According to r2SCAN meta-GGA, orthorhombic ZnInNS (Pca21, orthorhombic) has a formation energy from the elements of -0.51 eV/atom.
At the r2SCAN meta-GGA level, tetragonal Hf9CdSn2 (P4/mmm, tetragonal) shows a formation energy from the elements of -0.18 eV/atom.
At the GGA-PBEsol level, hexagonal Sc3AlO2 (P63/mmc, hexagonal) shows a formation energy from the elements of -2.17 eV/atom.
According to r2SCAN meta-GGA, orthorhombic Hf7CuAl (Cmmm, orthorhombic) has a formation energy from the elements of -0.13 eV/atom.